formula  case  functional  remark  log₁₀ of the equilibrium fractional surface coverage of the undissociated molecule at 250 °C, reactions excluded
amorphous SiO2 film surface with an areal OH density of 4.1/nm²  pentakis(dimethylamido)tantalum adsorbed on a full inhibitor layer of (dimethylamino)trimethylsilane (bound by SiMe3(NMe2) + H* → SiC3H9* + C2H7N; 2.8 per nm²), 1.45 nm² cell, gas at 10 Pa  transition-state theory on rev-vdW-DF2//r2SCAN+rVV10  not checked against measurements; one patch of a glass that a learned potential made; the slab has a lower form; with estimated vibrations  -11.0